DFT results

Within r²SCAN+rVV10, an isolated slab with 8 metal-atom layers built from bulk ferroelectric Pca21 Hf0.5Zr0.5O2 in the (011) orientation (c as the polar axis, Hf layers alternating with Zr layers, each surface carrying 3 adsorbed H2O per 37 Å²) (remark: not checked against measurements; sensitive to the arrangement of H; the k-mesh can miss a band edge) is found to have an IE (positive polar face) of 4.68 eV, an ionisation energy at the polarisation's negative face of 6.98 eV, an EA (positive polar face) of 1.66 eV, an E_vac − E_CBM at the negative polar face of 3.96 eV and a calculated VBM–CBM gap (counting any surface states) of 3.02 eV.
Within r²SCAN+rVV10, a free-standing (-111) film of 5 cation layers cut from monoclinic (P21/c) HfO2 (with 3 NH3 taken up on each face per 44 Å² cell) (remark: not checked against measurements; sensitive to the arrangement of H; the k-mesh can miss a band edge) is found to have an ionisation energy (mean of both faces) of 4.43 eV, a depth of the conduction band minimum below the vacuum level, averaged over both faces of 0.72 eV and a calculated VBM–CBM gap (counting any surface states) of 3.71 eV.
a substrate-free ZrO2 film 6 cation layers thick, cut parallel to the (110) plane of the tetragonal P42/nmc crystal (top and bottom surfaces each with 3 H2O added per 26 Å², Miller indices of the 3.6 × 3.6 × 5.2 Å cell) was studied in r²SCAN+rVV10 (remark: not checked against measurements; some molecules are loosely bound and turn easily; sensitive to the arrangement of H; the k-mesh can miss a band edge), where its ionisation energy (mean of both faces) equals 6.03 eV, its depth of the conduction band minimum below the vacuum level, averaged over both faces equals 1.42 eV and its calculated VBM–CBM gap (counting any surface states) equals 4.61 eV.